Simulation summary

rev-vdW-DF2 with HSE06 band edges predicts that C_i in GaP (chemical potentials referenced to the elemental phases) (remark: a lower state may be missing; not checked against measurements) has a midgap formation energy of 4.76 eV and a ground-state defect charge for EF − EV = Eg/2 of 0.00 e.
r2SCAN+rVV10 with HSE06 band edges gives Mg_i in 2H-MoS2 (chemical potentials referenced to the elemental phases) (remark: a lower state may be missing; not checked against measurements) a midgap formation energy of -0.27 eV and a ground-state defect charge for EF − EV = Eg/2 of 2 e.